First-principles data

| crystal | space group | system | method | remark | result |
|---|---|---|---|---|---|
| wurtzite-stannite copper cadmium tin sulfide | - | antisite Cd on the Cu sublattice, optimal growth conditions for forming the defect | r2SCAN with HSE06 band edges | - | formation energy at the VBM for charge state +1 -0.21 eV; formation energy at the VBM for charge state 0 0.91 eV; formation energy at the VBM for charge state -1 2.31 eV |
| La4IrSe2S | P2/m | (001) surface, ending in half a plane of Se over La | r2SCAN+rVV10 | - | vertical relaxation of surface selenium (negative towards the centre of the slab) -0.14 angstrom |
| monoclinic B2Na4O5 | No. 15 | neutral vacancy on the Na sublattice, 8f (0.13, 0.04, 0.42), under sodium-rich growth conditions | DFT-r2SCAN | - | unrelaxed defect formation energy 4.61 eV; change in total magnetic moment 1 Bohr magnetons |
| monoclinic BaMo3O10 (barium trimolybdate) | No. 14 | Mn replacing Mo, Wyck. 4e, frac. coords [0.35, 0.63, 0.41] | r2SCAN with HSE06 band edges | further charges may be stable | PL FWHM (300 K, electron capture, initial charge +1) 0.63 eV |
| orthorhombic Br4Li2Mg | No. 65 | (201) facet, terminated by Br4Li2Mg over Br4Li2Mg, from the bulk band edges | DFT-r2SCAN | - | electron affinity (EA) 1.74 eV |
| orthorhombic DyFeO3 (dysprosium orthoferrite) | No. 62 | (001) facet, terminated by O over 2 O and Dy, from the bulk band edges | r2SCAN+U | 4f levels left out | ionisation energy 5.46 eV |
| AgInSiSe4 | I-4 | (110) surface, ending in half a plane of Se over In, from the bulk band edges | r2SCAN+rVV10 | - | electron affinity (EA) 3.94 eV |
| johannsenite (CaMnO6Si2) | - | (110) facet, terminated by O over Mn | r2SCAN+U | - | unoccupied surface-state depth (Ec − Ess) 0.45 eV; mean tensile surface stress (τ11 + τ22)/2 1.9 N/m |
| monoclinic zirconium dioxide | - | Si-La pair (Si_{Zr}–La_{Zr}) | PBE0 | the host may rearrange around La_Zr–Si_Zr(+1) | trap level Et − Ev (+/0) 0.90 eV |
| monoclinic Al2Ca2HMnO13Si3 | No. 11 | (001) facet, terminated by H (out of O2H) over O, O (out of CaO) and 2 Al, from the bulk band edges | DFT-HSE06 | - | ionisation energy 7.09 eV |
| orthorhombic AlGeO5Y | No. 55 | (201) facet, terminated by O over O, from the bulk band edges | DFT-HSE06 | - | ionisation energy 7.80 eV |
| orthorhombic Bi2MoO6 | No. 64 | (110) facet, terminated by O over Bi, O and MoO2 | DFT-r2SCAN | - | calculated electronic band gap of the surface 0.21 eV |
| triclinic CoMg2Y | No. 2 | (001) facet, terminated by Mg over Mg and Y | DFT-r2SCAN | - | mean tensile surface stress (τ11 + τ22)/2 0.0 N/m |
| monoclinic Ba2MgO3 | No. 15 | (010) facet, terminated by 2 Ba over 2 O, from the bulk band edges | DFT-r2SCAN | - | electron affinity (EA) -0.98 eV |
| rhombohedral Ba3MgO6Pt | No. 167 | (10-11) facet, terminated by O over BaMg, from the bulk band edges | DFT-r2SCAN | - | ionisation energy 3.72 eV |
| CeZn3 | Pnma | (001) surface, ending in Ce over Zn | DFT-r2SCAN | - | work function Φ 2.91 eV |